Simulation summary

compound & symmetry & case & functional & remark & result \\
\hline
transition state of the gas-phase silylation Mo((CH3)3CN)2Cl2 + SiH4 → Mo((CH3)3CN)2(SiH3)Cl + HCl & - & on the singlet potential energy surface & ωB97X-D3(BJ) & - & length of the forming H–Cl bond 1.47 angstrom; BO_Mayer(H–Cl) of the forming bond 0.54 \\
α-Al2O3(0001) chlorinated to 5.1 terminal Cl and 5.1 bridging OH per nm² & - & Al atom (in C4H10AlO; bonded to O and C, and to 3 O of the surface) of the adsorbed product of the step O-H* + AlMe2(OiPr) → O-AlMe(OiPr)* + CH4, 0.73 nm⁻² coverage & r2SCAN+rVV10 & the product may have lower forms & d(Al–O) 1.85 angstrom; d(Al–C) 1.94 angstrom; shortest Al–O bond length to the surface 1.89 angstrom; largest Al(adsorbate)–O(surface) bond distance 2.20 angstrom; height relative to the topmost heavy atom of the surface before adsorption -1.3 angstrom \\
clean AlN(10-10) surface & - & intact adsorbed Hf(NMe2)4, 0.59 nm⁻² coverage & r2SCAN on r2SCAN+rVV10 geometries & partly dissociated, with a bond stretched by over 18% & change in vacuum level on adsorption (after minus before) -0.86 eV \\
amorphous In-Zn-O with In:Zn = 2:1 & - & In atom (bonded to 5 O; to 6 O without the defect; 2.31 Å from the defect) at an O vacancy (charge +2; the missing O was bonded to 3 In and 1 Zn; nearest metals In at 2.3 Å, In at 2.5 Å, In at 2.6 Å, In at 2.8 Å and Zn at 2.9 Å) & DFT-r2SCAN & such values missed their lab check, which had only other elements; a learned potential made the glass; includes a lasting rearrangement of the glass & ¹¹⁵In C_Q -148 MHz; η_Q 0.19 \\
gas-phase ligand-exchange reaction ZrH3Cl + SiH4 → ZrH4 + SiH3Cl & - & - & PW6B95-D3(BJ)//ωB97X-D3(BJ) & not checked against measurements & enthalpy change of the reaction at 298 K 139.4 kJ/mol \\
4H-silicon carbide & - & B–Mg defect pair (BC–MgSi), 4H polytype, charge 0, spin 1/2, on the hexagonal site of Si and the quasi-cubic site of C, about C1 symmetry, nucleus: C with 3 Si at 1.86 Å and 1 Mg at 2.15 Å, with the most spin & r2SCAN on HSE06 geometries & this charge is never the stable one & net unpaired spin inside the atomic Voronoi polyhedron 0.402 electrons \\
hydroxyl-covered monoclinic HfO2(-111) with OH densities of 2.3 nm⁻² (terminal) and 2.3 nm⁻² (bridging) & - & Hf atom (in C9H23HfN3; bonded to 3 N, and to 2 O of the surface) of the adsorbed product of the step O-Hf(NEtMe)3* + O → O-Hf(NEtMe)2(NMeCHMe)* + OH (earlier: Hf(NEtMe)4 binds at O-H and loses NEtMe as HNEtMe), 0.76 nm⁻² coverage & r2SCAN+rVV10 & the product may have lower forms & shortest Hf–N bond length 2.12 angstrom; longest Hf-N bond distance 2.20 angstrom; shortest Hf–O bond length to the surface 1.91 angstrom; largest Hf(adsorbate)–O(surface) bond distance 2.16 angstrom; height relative to the topmost heavy atom of the surface before adsorption 0.8 angstrom \\
antipolar orthorhombic (Pbca) ZrO2 with Nd on 6.25% of the cation sites and compensating vacancies on 1.56% of the O sites & - & clamped to the polar phase's (001) plane at -2% biaxial strain, in its own lowest orientation, one quasi-random Zr30Nd2O63 cell & r2SCAN+rVV10 & - & average effective coordination number of Nd 6.5; mean bond length at Nd sites 2.347 angstrom; average effective coordination number of Zr 6.7; mean bond length at Zr sites 2.147 angstrom; average effective coordination number of O 3.4; mean bond length at O sites 2.151 angstrom \\
Co (cobalt) & P6_3/mmc, hexagonal & sheared along [0001] on (11-20), cell otherwise free to relax & RPBE & past the first instability in PBEsol & true stress in shear at 12.2% strain 8.48 GPa; true stress in shear at 14% strain 8.91 GPa; true stress in shear at 15% strain 8.98 GPa; true stress in shear at 15.8% strain 8.93 GPa; true stress in shear at 16.6% strain 8.73 GPa; true stress in shear at 17.5% strain 8.39 GPa \\
the reaction Si2Cl6* → 2 SiCl3* on Si-terminated tetragonal MoSi2(112) precovered with 3.2 N(CH3)2 per nm² & - & 1.24 nm² cell & RPBE//rev-vdW-DF2 & DFT didn't follow the whole path; further bonds break past the saddle & transition-state energy relative to the gas-phase reactant 4.19 eV \\
decomposition of chemisorbed or physisorbed CH3CNCH3 to surface-bound CH3CNCH2 and H on Co/Si-terminated CoSi2(110) & - & - & harmonic transition-state theory on rev-vdW-DF2 & this method missed its lab check on barriers & log10 of the forward rate coefficient in s⁻¹ at 200 °C 1.8; log10 of the forward rate coefficient in s⁻¹ at 300 °C 3.7; log10 of the forward rate coefficient in s⁻¹ at 400 °C 5.0; log10 of the reverse reaction rate per site in s⁻¹ at unit coverages and 300 °C 6.7 \\
an In vacancy near the interface of Al2O3 on cation-terminated In0.5Ga0.5As(001) & - & 3.3 Å into the In0.5Ga0.5As from interface 2, the lower cation-terminated (001) face of In0.5Ga0.5As against Al2O3, at a site bonded to 4 As & HISS & one site in one model; a metastable level in HSE06; includes a wider rearrangement of the stack; the defect moves or rebonds away from this site; the same calculation in HSE06 missed its lab check & thermodynamic charge-state transition energy (0/-1) from the valence band top of In0.5Ga0.5As 0.02 eV \\
alpha-cristobalite SiO2 (101) surface, single silanol coverage 4.9 /nm² & - & reaction O-Mg(EtCp)* + O3 → O-Mg(EtCpO3)* (oxidant's insertion; following O-H* + Mg(EtCp)2 → O-Mg(EtCp)* + EtCpH; the grafted Mg is bonded to one O and one OH of the surface), slab model with a 1.63 nm² lateral cell & r2SCAN+rVV10 & not checked against measurements; one determinant describes ozone poorly & activation energy from the adsorbed state 0.38 eV; transition-state energy relative to the separated reactants -0.19 eV; reverse activation energy 1.03 eV \\
interstitial H in amorphous In-Sn oxide (In:Sn = 5:1) & - & charge -1, with H bonded to In at 1.87 Å, In at 1.95 Å, and 2.33 Å from the nearest O & DFT-r2SCAN & a learned potential made the glass; this method's wavenumbers just missed their lab check & largest harmonic wavenumber of the hydrogen vibrations 1425 cm^-1; Bader charge of H -0.43 e \\
ZrB2 & P6/mmm & Cl migration by the interstitial mechanism, at the highest saddle for diffusion in three dimensions, Cl next to 2 B & DFT-r2SCAN & rough, from a coarse k-mesh & Ω_rel 24.1 Å3 \\
S on N's site with added H near the interface of Si3N4 on the polar faces of GaN & - & 3.9 Å deep in GaN, interface 1, Ga-face (0001) GaN/Si3N4 & DFT-HSE06 & one site in one model; this method missed its lab check & A_iso(69Ga) of the atom with the highest spin population, q = +1 1862.6 MHz \\
rutile stannic oxide & P4_2/mnm, tetragonal & Ni-on-Sn substitution (NiSn), net spin moment: 3 μB for charge -1, 2 μB for charge -2 & HSE06 + one-dimensional multiphonon theory & the spin is unsure; other routes probably dominate; such values missed their lab check badly, and real capture can be far faster & electron capture cross-section σ_n at 300 K via direct multiphonon emission, defect charge q = -1 before capture 1.4e-20 cm²; electron capture cross-section σ_n at 150 K via direct multiphonon emission, defect charge q = -1 before capture 6e-21 cm²; electron capture cross-section σ_n at 450 K via direct multiphonon emission, defect charge q = -1 before capture 2e-20 cm²; direct multiphonon electron capture coefficient at 300 K for the defect in charge state -1 3.5e-13 cm³/s; apparent activation energy for thermally activated electron capture, from σ_n(T) near 300 K, capture at charge -1 0.02 eV; direct multiphonon hole capture cross-section at 300 K, charge state -2 3.5e-18 cm² \\
amorphous In-Ga-Zn-O (In:Ga:Zn = 2:3:1) & - & O atom (of a hydroxyl; neighbours Ga at 2.03 Å (which has 5 O), Ga at 2.05 Å (6 O), Ga at 2.28 Å (6 O); H at 0.978 Å; 0.98 Å from the defect) at interstitial H (charge +1; as a hydroxyl; nearest metals Ga at 2.4 Å, Ga at 2.5 Å, In at 2.7 Å, Ga at 2.9 Å and Ga at 3.0 Å), 1 eV smearing, energy calibration from the experimental ZnO peak position & r2SCAN with a full core hole & such values missed their lab check; a learned potential made the glass & oxygen K-edge photoabsorption onset (defined by σ reaching 0.25 Mb) 534.46 eV; center of gravity of the O K-edge absorption from 528 to 548 eV 539.51 eV; energy of the 1st of 2 peaks in the oxygen K-edge X-ray absorption spectrum 536.4 eV; O K-edge XAS peak position (peak 2 of 2) 540.6 eV \\
amorphous Ga-Zn-O with Ga:Zn = 1:1 & - & O atom (neighbours Ga at 1.80 Å (which has 4 O), Ga at 1.84 Å (4 O), Zn at 1.96 Å (4 O)), quenched structure 5, no defects, broadening of 1 eV, energy axis shifted so the ZnO peak matches experiment & LAK with a full core hole on r2SCAN geometries & not checked against measurements; a learned potential made the glass & cross section at the 1st of 2 maxima in the O K-edge NEXAFS spectrum 1.14 Mb; O K-edge XAS peak cross-section (peak 2 of 2) 0.70 Mb \\
transition state 2 for oxidative attack of aqueous H2SO5 on the Ge-Si bond of the SiGe model cluster Ge(OH)3-SiH3 & - & 3 further explicit waters, etchant at 1 mol/L, its parts already together, multistep oxidation; at this point: Ge-O forms, O-O breaks and 2 H transfers & B3LYP-D4/C-PCM & - & germanium–silicon separation along the bond to the leaving group 3.381 angstrom; absolute value of the imaginary frequency 482 cm^-1; length of the forming Ge–O bond 2.271 angstrom; bond angle between the attacking and departing groups 28 ° \\
a single Cu adatom at a B step (with a triangular microfacet) of Mg(0001) & - & - & transition-state theory on RPBE with r2SCAN+rVV10's prefactor & the same calculation in r2SCAN+rVV10 missed its lab check on barriers; the adatom is metastable, as it's lower once it enters or rearranges the surface; only a scale, as the barrier is under 3 kT & terrace diffusion hop rate per path at 25 °C 5.4e+11 s⁻¹; terrace diffusion hop rate per path at 100 °C 7.1e+11 s⁻¹; terrace diffusion hop rate per path at 250 °C 9.6e+11 s⁻¹; terrace diffusion hop rate per path at 400 °C 1.1e+12 s⁻¹ \\
amorphous Ga-Zn oxide (Ga:Zn = 2:1) & - & Zn atom (bonded to 4 O at 1.94 to 2.03 Å), defect-free, quenched sample 3 & r2SCAN with semicore states & such values missed their lab check; a learned potential made the glass & ⁶⁷Zn quadrupolar coupling constant C_Q -19.9 MHz \\
polar orthorhombic (Pca21) HfO2 with Ba on 6.25% of the cation sites and compensating vacancies on 3.12% of the O sites & - & (001) film at -2% biaxial strain, one quasi-random Hf30Ba2O62 cell, uniform polarization reversal with oxygen crossing the cation planes, through Pbcm & r2SCAN+rVV10 & - & mean anion displacement between the two polarization states, relative to the cations 0.626 angstrom; anion effective charge Z_eff averaged over its displacement -2.00 e \\
bare Ta(110) & - & surface Ta atom (bonded to 10 Ta, and to Al of the adsorbate; level with the adsorbate-free surface's top heavy atom) beside the adsorbed product of the step AlCl3 → AlCl2* + Cl*, coverage 0.81 per nm² & r2SCAN+rVV10 & the product may have lower forms & minimum Ta–Ta bond length 2.75 angstrom; longest Ta–Ta bond length 3.30 angstrom; tantalum–aluminum bond distance to the adsorbate 2.70 angstrom \\
amorphous In-Ga oxide (In:Ga = 1:2) & - & Ga atom (bonded to 5 O; 3.65 Å from the defect) at interstitial H (charge +1; as a hydroxyl; nearest metals Ga at 2.4 Å, In at 2.8 Å, Ga at 2.8 Å, In at 3.0 Å and Ga at 3.1 Å) & DFT-r2SCAN & such values missed their lab check; a learned potential made the glass & quadrupole interaction constant C_Q of the ⁷¹Ga nucleus 18.3 MHz; η_Q 0.43 \\
hexagonal boron nitride & - & B–vacancy defect pair (BN–VN), S = 1/2 center of roughly Cs symmetry in charge state 0, lattice constants from experiment & r2SCAN on HSE06 geometries & - & N↑ − N↓ summed over all B atoms 0.82 electrons; N↑ − N↓ summed over all N atoms 0.18 electrons \\
antimony-doped α-Ga2O3, R-3c, with Sb substituting for 1.56% of the Ga atoms (6.5×10²⁰ /cm³) & - & neutral dopants arranged periodically, fixed undoped r2SCAN cell, without spin-orbit interaction & TASK on r2SCAN geometries & not checked against measurements & computed Sb s gap-level centroid, E − E_VBM 2.82 eV; computed Sb s in-gap band minimum above the valence-band edge 2.77 eV; computed upper band edge of the Sb s-derived gap state, measured from the VBM 2.83 eV; Sb s defect-level occupancy in the gap 100 %; fraction of the Sb s level in the band gap residing on Sb 35 % \\
Ru(0001) with 1 ML of H in fcc sites & - & C atom (in a molecule with no bond to the surface; bonded to 2 H and 2 C; one of 2 alike) of intact adsorbed Ru(EtCp)2, 0.99 nm⁻² coverage & RPBE ΔSCF on r2SCAN+rVV10 geometries & not checked against measurements & core-level C 1s binding-energy shift (relative to C bonded to 2 H and 2 C in gaseous Ru(EtCp)2, after adding the adsorbate-free surface's work function) -1.03 eV \\
the reaction Al(CH3)2Cl* → Al(CH3)Cl* + CH3* on Al-terminated γ-TiAl(110) precovered with 6.6 I per nm² & - & 1.37 nm² cell & r2SCAN+rVV10//rev-vdW-DF2 & the same calculation in rev-vdW-DF2 missed its lab check on clean surfaces' barriers; the surface itself rearranges; the layer rearranges into a higher form than its reference, and a lower one may exist; an adsorbed state may be short-lived; the saddle has no imaginary mode on a rigid slab; may include a further rebuilding of the surface; the slab's lower magnetic state isn't used & activation energy from the adsorbed reactant 1.71 eV \\
gaseous Zr(OMe)4(NHMe2) & - & name: (dimethylamine)tetramethoxozirconium & G0W0@ωB97X-D3(BJ)//ωB97X-D3(BJ) & not checked against measurements & vertical ionization energy from occupied level 1 (counted from the HOMO, degenerate levels as one) 9.5 eV; vertical ionization energy from occupied level 2 (counted from the HOMO, degenerate levels as one) 9.9 eV; vertical ionization energy from occupied level 3 (counted from the HOMO, degenerate levels as one) 10.2 eV; vertical ionization energy from occupied level 4 (counted from the HOMO, degenerate levels as one) 10.6 eV; vertical ionization energy from occupied level 5 (counted from the HOMO, degenerate levels as one) 13.5 eV; vertical ionization energy from occupied level 6 (counted from the HOMO, degenerate levels as one) 14.2 eV \\
otherwise uncovered (110) surface of GaAs & - & reaction C2H5* + H* → C2H6(g) (recombinative desorption) at two bonded surface atoms (Ga-C2H5 and As-H), slab model with a 1.35 nm² lateral cell & r2SCAN+rVV10 & - & transition-state Bader charge of the reacting As atom -0.56 e; transition-state Bader charge of the reacting Ga atom 0.85 e; transition-state Bader charge of the reacting H atom -0.02 e; transition-state Bader charge of the reacting C atom -0.34 e \\
zinc blende AlN with Ga on 12.5% of the cation sites and Lu on 12.5% of the cation sites & - & stress-free, one quasi-random Al36Ga6Lu6N48 cell & r2SCAN+rVV10 & - & average effective coordination number of Al 4.0; mean bond length at Al sites 1.902 angstrom; average effective coordination number of Lu 4.0; mean bond length at Lu sites 2.138 angstrom; average effective coordination number of Ga 4.0; mean bond length at Ga sites 1.959 angstrom \\